Q: What does r2SCAN+rVV10 give for the Sr3Hf2O7 member of the Ruddlesden-Popper homologous series ((001) film at +2% biaxial strain, space group Cmc21, the ideal Ruddlesden-Popper cell's axes a ≤ b) (remark: not checked against measurements)?
A: The average polar displacement of Hf along a is 0.018 Å, the mean Hf polar displacement along the b axis is 0.018 Å and the c component of the average Hf polar displacement is 0.000 Å.

Task: estimate the r2SCAN+rVV10 result for perovskite SrHfO3 with 2 N for O and 1 O vacancy in 8 formula units (lowest arrangement found, stress-free, space group P1, pseudocubic axes a ≤ b ≤ c) (remark: not checked against measurements; includes local shifts around the defects).
Answer: average polar displacement of Hf along a 0.008 Å, mean Hf polar displacement along the b axis 0.003 Å, c component of the average Hf polar displacement 0.013 Å and ionic polarization P_ion (nominal charges) 3.5 μC/cm²

Task: estimate the DFT-LDA result for perovskite-type SrHfO3 in which calcium replaces 4 of the strontium atoms in 8 formula units (1 SQS cell, unstressed, sp. gr. Pm, apc ≤ bpc ≤ cpc) (remark: not checked against measurements; the perovskite cell's tilts and polarity may come from its cation order; includes local shifts around the defects).
Answer: average polar displacement of Hf along a 0.000 Å, mean Hf polar displacement along the b axis 0.006 Å, c component of the average Hf polar displacement 0.007 Å and ionic polarization P_ion (nominal charges) 2.0 μC/cm²

Q: What does r2SCAN+rVV10 give for perovskite SrHfO3 with 1 Y for Hf and 1 interstitial H in 8 formula units (lowest arrangement found, stress-free, space group P1, pseudocubic axes a ≤ b ≤ c) (remark: not checked against measurements; includes local shifts around the defects)?
A: The average polar displacement of Hf along a is 0.015 Å, the mean Hf polar displacement along the b axis is 0.007 Å, the c component of the average Hf polar displacement is 0.004 Å and the ionic polarization P_ion (nominal charges) is 1.7 μC/cm².

Q: What does DFT-LDA give for a perovskite SrHfO3 supercell of 8 formula units with 1 Hf replaced by Al and 1 H added interstitially (lowest-energy configuration found, zero stress, space group P1, pseudocubic axes with a ≤ b ≤ c) (remark: not checked against measurements; includes local shifts around the defects)?
A: The average polar displacement of Hf along a is 0.005 Å, the mean Hf polar displacement along the b axis is 0.002 Å and the c component of the average Hf polar displacement is 0.005 Å.

Task: estimate the DFT-LDA result for a perovskite (SrHfO3)_8 cell with 1 O missing and Y occupying 2 of the Hf positions (min-energy config. found, stress = 0, SG Pm, axes apc ≤ bpc ≤ cpc) (remark: not checked against measurements; includes local shifts around the defects).
Answer: average polar displacement of Hf along a 0.000 Å, mean Hf polar displacement along the b axis 0.024 Å, c component of the average Hf polar displacement 0.031 Å and ionic polarization P_ion (nominal charges) 3.6 μC/cm²